PS₂ (P3̄m1) by r2SCAN+rVV10, harmonic -> lowest zone-center optical phonon frequency from r2SCAN (imaginary modes shown as negative) 239 cm^-1, r2SCAN frequency of the highest-lying Γ phonon before the LO-TO correction 534 cm^-1, ω_min at cell-doubling q-points (r2SCAN, negative if imaginary) 28 cm^-1, softest unstable phonon frequency calculated with the r2SCAN functional (negative, or 0 if there is none) 0 cm^-1, max. phonon freq. (r2SCAN) 542 cm^-1, average phonon frequency ⟨ω⟩ calculated with r2SCAN 242 cm^-1
LaN₂Ti (P4/nmm) by r2SCAN, harmonic -> lowest zone-center optical phonon frequency from r2SCAN (imaginary modes shown as negative) 104 cm^-1, r2SCAN frequency of the highest-lying Γ phonon before the LO-TO correction 655 cm^-1, ω_min at cell-doubling q-points (r2SCAN, negative if imaginary) -21 cm^-1, softest unstable phonon frequency calculated with the r2SCAN functional (negative, or 0 if there is none) -81 cm^-1, max. phonon freq. (r2SCAN) 746 cm^-1
FeNaS₂ (C2/c) by harmonic phonons (r2SCAN, with PBEsol+U's Born charges) -> lowest zone-center optical phonon frequency from r2SCAN (imaginary modes shown as negative) 49 cm^-1, r2SCAN frequency of the highest-lying Γ phonon before the LO-TO correction 387 cm^-1, ω_min at cell-doubling q-points (r2SCAN, negative if imaginary) 17 cm^-1, softest unstable phonon frequency calculated with the r2SCAN functional (negative, or 0 if there is none) 0 cm^-1, max. phonon freq. (r2SCAN) 399 cm^-1, average phonon frequency ⟨ω⟩ calculated with r2SCAN 194 cm^-1
Ba₃Bi₄O₁₂ (Im3̄m) by r2SCAN, harmonic -> lowest zone-center optical phonon frequency from r2SCAN (imaginary modes shown as negative) 40 cm^-1, r2SCAN frequency of the highest-lying Γ phonon before the LO-TO correction 526 cm^-1, ω_min at cell-doubling q-points (r2SCAN, negative if imaginary) 40 cm^-1, softest unstable phonon frequency calculated with the r2SCAN functional (negative, or 0 if there is none) 0 cm^-1, max. phonon freq. (r2SCAN) 529 cm^-1, average phonon frequency ⟨ω⟩ calculated with r2SCAN 240 cm^-1